Calculated properties

TiIrCuAl$_6$ in No. 99, neutral Al vacancy (next to 6 Al, 2 Cu and 2 Ir), 36-atom cell by DFT (r2SCAN) => mean outward shift of the defect site's first shell of neighbours -0.094 Å, largest shift of a host atom 0.487 Å
MgBe$_2$Se$_3$ in No. 9, substitutional S on the Se site (next to 3 Be and 1 Mg), 2.78% S by hybrid DFT (HSE06) => mean distance from the doped site to its 4 nearest neighbours 2.245 Å
Cs$_2$CaI$_4$ in No. 139, substitutional Se on the I site (2-fold site), 1 in 20 by DFT-PBEsol (remark: doubtful: the cell's symmetry or starting geometry may have kept it from a lower structure) => calculated widest gap near the Fermi level 2.783 eV, calculated gap between filled and empty levels 0.000 eV
Nb2CrPt9 in P4/mmm by DFT (r2SCAN) => density of states within about 0.4 eV of the Fermi level 0.508 states/eV per atom, spin polarisation near the Fermi level 31.57 %, largest spin moment on one atom 3.667 μB
Sc4Sn3 in I-43d, neutral Sc interstitial, 28-atom cell by DFT (LDA) => density of states within about 0.4 eV of the Fermi level 0.797 states/eV per atom
La2Au4GaGe3 in P-4m2, Cu substituting for Ga, 1 in 4 by HSEsol => density of states within about 0.4 eV of the Fermi level 0.286 states/eV per atom
Sc$_2$N in No. 186, (11$\bar{2}$0) surface, 4.8 Å film by HISS (remark: doubtful: it includes the strain energy of another functional's geometry) => surface energy 1.76 J/m²
Ga$_3$NPSb in No. 8, (010) surface, 5.6 Å film by DFT (r2SCAN) => ionization potential 5.29 eV
Sn$_4$S$_5$ in No. 87 by DFT (r2SCAN) => density of states within about 0.4 eV of the Fermi level 0.375 states/eV per atom
NbSe$_5$, two-dimensional (2D) nanosheet by HSEsol (remark: doubtful) => work function 4.40 eV
MgGa$_5$ in No. 12, (100) surface, 9.1 Å film by hybrid DFT (HSE06) (remark: doubtful: it includes the strain energy of another functional's geometry) => surface energy 0.57 J/m²
PtCu$_4$Ga in No. 164, (11$\bar{2}$0) surface, 8.3 Å film by DFT-PBEsol => work function 4.94 eV